Computed values

| Compound | Space group | Method | Remark | Maximum zone-center phonon frequency (no LO-TO splitting) [cm^-1] |
|---|---|---|---|---|
| AgSbS | Pnma | PET-MAD-S 1.6 (machine-learned potential) | without LO-TO splitting | 337 |
| WRh₂Co | Ama2 | PET-OMat-S (machine-learned potential) | without LO-TO splitting | 266 |
| ZrCo₄Ge₆ | I4̄2m | SevenNet-l3i5 (machine-learned potential) | without LO-TO splitting | 298 |
| TaV₅W₆ | Immm | PBEsol | without LO-TO splitting | 306 |